Simulation summary

According to r2SCAN, the (130) surface of YAlSi [Cmcm] (remark: on (130), next to Si and Y) has a barrier to splitting adsorbed H2 in r2SCAN of 0.61 eV, a barrier to splitting gaseous H2 in r2SCAN of 0.385 eV and a transition-state energy for splitting H2 in r2SCAN of 0.39 eV.
According to r2SCAN+rVV10, MgZnTi2O6 [R3] has a shear modulus of 83 GPa and a Young's modulus of 217 GPa.
According to r2SCAN+rVV10, Ba8Bi5Te [I-4] has a magnetic moment of 0.00 μB per atom.
At the r2SCAN level, a Ti2Zn3(100) slab [P4/m] shows a surface energy of 1.74 J/m².